Calculations on zincblende gallium bismuthide (F-43m, cubic) with GGA-PBEsol yield a bulk modulus B of 42 GPa.
Calculations on tetragonal VGeSi (I4mm, tetragonal) with WC yield a density of states within about 0.2 eV of the Fermi energy of 0.417 states/eV per atom and an average electron speed at the Fermi level of 4.880 10⁵ m/s.